Relaxed structures from a DFT study of Ru at the Σ9 (114)[1-10] symmetric tilt grain boundary in fcc Cu

They can include metastable forms and reference structures, such as a clean host or a free molecule. Learned potentials proposed many of the starting structures, and made any amorphous part.

A slab (Cu215Ru), relaxed in r2SCAN with the first 32 atoms held:
216
Lattice="10.1135 0 0 5.0567 10.727 0 0 0 35.8" pbc="T T F"
Cu 0.633 1.252 16.306
Cu 3.161 1.252 16.306
Cu 5.69 1.252 16.306
Cu 8.218 1.252 16.306
Cu 4.426 5.955 16.878
Cu 6.954 5.955 16.878
Cu 9.482 5.955 16.878
Cu 12.01 5.955 16.878
Cu 6.954 10.02 17.302
Cu 9.482 10.02 17.302
Cu 12.01 10.02 17.302
Cu 14.539 10.02 17.302
Cu 1.897 2.639 17.849
Cu 4.426 2.639 17.849
Cu 6.954 2.639 17.849
Cu 9.482 2.639 17.849
Cu 5.69 8.003 17.95
Cu 8.218 8.003 17.95
Cu 10.746 8.003 17.95
Cu 13.274 8.003 17.95
Cu 3.161 4.656 18.496
Cu 5.69 4.656 18.496
Cu 8.218 4.656 18.496
Cu 10.746 4.656 18.496
Cu 0.633 0.592 18.92
Cu 3.161 0.592 18.92
Cu 5.69 0.592 18.92
Cu 8.218 0.592 18.92
Cu 4.426 6.616 19.492
Cu 6.954 6.616 19.492
Cu 9.482 6.616 19.492
Cu 12.01 6.616 19.492
Cu 5.681 8.278 6.501
Cu 8.209 8.278 6.501
Cu 10.738 8.279 6.501
Cu 13.266 8.278 6.501
Cu 4.417 6.106 6.95
Cu 6.946 6.106 6.95
Cu 9.474 6.106 6.95
Cu 12.003 6.106 6.95
Cu 6.945 10.295 7.476
Cu 9.473 10.295 7.476
Cu 12.002 10.295 7.476
Cu 14.53 10.295 7.476
Cu 3.152 4.061 7.905
Cu 5.68 4.061 7.905
Cu 8.209 4.061 7.905
Cu 10.737 4.062 7.904
Cu 4.417 8.01 8.541
Cu 6.945 8.01 8.541
Cu 9.473 8.01 8.541
Cu 12.002 8.01 8.541
Cu 3.152 1.516 8.581
Cu 5.68 1.516 8.581
Cu 8.208 1.516 8.581
Cu 10.737 1.516 8.58
Cu 4.415 5.665 9.338
Cu 6.943 5.665 9.338
Cu 9.472 5.665 9.337
Cu 12 5.665 9.337
Cu 5.682 9.898 9.59
Cu 8.21 9.898 9.59
Cu 10.739 9.898 9.589
Cu 13.268 9.898 9.59
Cu 1.888 3.265 9.946
Cu 4.417 3.265 9.947
Cu 6.945 3.265 9.947
Cu 9.473 3.264 9.946
Cu 5.682 7.438 10.586
Cu 8.21 7.438 10.585
Cu 10.738 7.438 10.586
Cu 13.267 7.438 10.585
Cu 1.892 0.964 10.775
Cu 4.421 0.965 10.775
Cu 6.949 0.965 10.775
Cu 9.478 0.965 10.775
Cu 3.154 5.006 11.399
Cu 5.682 5.006 11.4
Cu 8.211 5.006 11.399
Cu 10.739 5.005 11.398
Cu 4.422 9.294 11.662
Cu 6.95 9.294 11.662
Cu 9.479 9.295 11.661
Cu 12.007 9.294 11.661
Cu 3.159 2.701 12.144
Cu 5.688 2.701 12.145
Cu 8.217 2.701 12.143
Cu 10.745 2.701 12.144
Cu 4.422 6.78 12.632
Cu 6.951 6.78 12.632
Cu 9.479 6.78 12.631
Cu 12.008 6.78 12.631
Cu 0.633 0.369 12.877
Cu 3.161 0.369 12.876
Cu 5.689 0.369 12.876
Cu 8.218 0.369 12.876
Cu 4.425 4.417 13.568
Cu 6.953 4.417 13.568
Cu 9.481 4.417 13.567
Cu 12.01 4.417 13.567
Cu 5.689 8.623 13.689
Cu 8.218 8.623 13.688
Cu 10.746 8.623 13.688
Cu 13.274 8.623 13.688
Cu 1.899 2.121 14.315
Cu 4.427 2.12 14.313
Cu 6.956 2.12 14.313
Cu 9.484 2.12 14.315
Cu 3.161 6.211 14.731
Cu 5.69 6.212 14.731
Cu 8.218 6.211 14.731
Cu 10.747 6.211 14.73
Cu 6.956 10.402 14.883
Cu 9.484 10.403 14.882
Cu 12.012 10.403 14.882
Cu 14.54 10.402 14.883
Cu 4.424 8.119 15.766
Cu 6.954 8.119 15.766
Cu 9.482 8.119 15.766
Cu 12.01 8.119 15.766
Cu 3.16 3.863 15.871
Cu 5.688 3.864 15.871
Cu 8.217 3.863 15.871
Cu 10.745 3.864 15.871
Cu 4.424 9.226 19.927
Cu 6.955 9.226 19.927
Cu 9.483 9.227 19.928
Cu 12.009 9.227 19.928
Cu 3.162 2.757 20.033
Cu 5.691 2.757 20.036
Cu 8.22 2.756 20.034
Cu 10.747 2.756 20.034
Cu 3.162 5.04 20.916
Cu 5.692 5.04 20.918
Cu 8.222 5.039 20.917
Cu 10.748 5.04 20.917
Cu 1.898 0.85 21.068
Cu 4.428 0.846 21.062
Cu 6.953 0.846 21.062
Cu 9.483 0.85 21.067
Cu 5.691 7.486 21.483
Cu 8.222 7.481 21.485
Cu 10.748 7.484 21.483
Cu 13.273 7.482 21.486
Cu 1.897 3.262 22.115
Cu 4.424 3.262 22.113
Cu 6.956 3.262 22.113
Cu 9.484 3.262 22.115
Cu 5.688 9.784 22.228
Cu 8.219 9.779 22.227
Cu 10.745 9.781 22.235
Cu 13.272 9.78 22.228
Cu 4.423 5.733 22.922
Cu 6.955 5.733 22.923
Cu 9.485 5.73 22.927
Cu 12.007 5.73 22.927
Cu 3.161 1.415 23.161
Cu 5.687 1.417 23.162
Cu 8.213 1.416 23.162
Cu 10.744 1.42 23.169
Cu 4.422 8.067 23.648
Cu 6.952 8.066 23.648
Cu 9.481 8.065 23.655
Cu 12.006 8.066 23.655
Cu 3.159 3.934 24.142
Cu 5.686 3.932 24.137
Cu 8.214 3.934 24.143
Cu 10.743 3.929 24.152
Cu 6.949 10.367 24.395
Cu 9.475 10.374 24.401
Cu 12.005 10.374 24.401
Cu 14.531 10.368 24.395
Cu 3.156 6.336 25.024
Cu 5.685 6.331 25.014
Cu 8.215 6.335 25.024
Cu 10.742 6.334 25.03
Cu 1.903 2.067 25.207
Cu 4.423 2.075 25.208
Cu 6.946 2.075 25.209
Cu 9.467 2.067 25.207
Cu 5.683 8.622 25.844
Cu 8.209 8.638 25.847
Cu 13.27 8.638 25.848
Cu 10.74 8.64 25.852
Cu 4.426 4.55 26.207
Cu 6.944 4.55 26.207
Cu 9.471 4.549 26.217
Cu 12.012 4.549 26.216
Cu 0.628 0.276 26.459
Cu 3.154 0.306 26.465
Cu 5.684 0.31 26.465
Cu 8.214 0.307 26.466
Cu 4.418 6.885 27.218
Cu 6.949 6.885 27.218
Cu 9.475 6.904 27.223
Cu 12.005 6.904 27.222
Ru 10.742 2.635 27.342
Cu 3.188 2.667 27.262
Cu 5.685 2.656 27.25
Cu 8.183 2.667 27.264
Cu 6.953 9.414 27.897
Cu 9.475 9.435 27.9
Cu 12.006 9.435 27.899
Cu 14.529 9.413 27.897
Cu 3.166 4.95 28.332
Cu 5.684 4.94 28.326
Cu 8.202 4.95 28.333
Cu 10.741 4.982 28.343
Cu 3.157 0.754 28.843
Cu 8.208 0.753 28.845
Cu 0.625 0.686 28.897
Cu 5.682 0.751 28.852
Cu 4.439 2.927 29.306
Cu 6.93 2.926 29.307
Cu 1.931 2.941 29.384
Cu 9.438 2.94 29.384
